{"formula": "m-HfO2 (-111) slab in vacuum (P21/c, 6 cation layers)", "case": "2×1 cell, bare, 2 Y on Hf sites and 1 O vacancy per 87 Å² cell, dopants in the outermost cation layer", "xc": "r2SCAN+rVV10", "remark": "not checked against measurements", "mean change on doping in the bond vectors of cation layer 1, counted from the face near the dopants [angstrom]": 0.27, "mean change on doping in the bond vectors of cation layer 2, counted from the face near the dopants [angstrom]": 0.06, "mean change on doping in the bond vectors of cation layer 3, counted from the face near the dopants [angstrom]": 0.02, "mean change on doping in the bond vectors of cation layer 4, counted from the face near the dopants [angstrom]": 0.01, "mean change on doping in the bond vectors of cation layer 5, counted from the face near the dopants [angstrom]": 0.01, "mean change on doping in the bond vectors of cation layer 6, counted from the face near the dopants [angstrom]": 0.01}
{"formula": "an extra F atom in amorphous Ti47N33O20", "case": "in one cell, at the most stable site, with nearby atoms Ti 2.05, Ti 2.23, Ti 2.25 Å away", "xc": "r²SCAN", "remark": "a most stable site has a host atom moved to another place, and a lower one may have been missed; a learned potential made the glass", "lowest of the three local vibrational mode (LVM) frequencies of F in the frozen host [cm-1]": 194, "F local vibrational mode (LVM) frequency (middle of three, fixed host) [cm-1]": 239, "F vib. freq. (highest of 3, fixed host) [cm-1]": 379}